We ran DFT-HSE06 on Au1 Ba2 La1(110) surface (P4mm, #99) (13.8 Å film) (remark: doubtful: it includes the strain energy of another functional's geometry) and found that its surface energy is 0.39 J/m².
We ran r2SCAN+SOC on P substituting for C (site 4 of 5) in NbWSi3C5 (P3m1) (1 in 20) and found that its density of states within about 0.4 eV of the Fermi level is 0.323 states/eV per atom.
We ran rev-vdW-DF2 on an atomically thin sheet of Bi1 Sb1 Te3 (R3m, #160) (2 layers) (remark: doubtful) and found that its electron affinity is 4.69 eV.
When the (100) surface of LiSr2RuO6 (I4/m) (10.9 Å film) is calculated with DFT-HSE06, the ionization energy is 6.26 eV.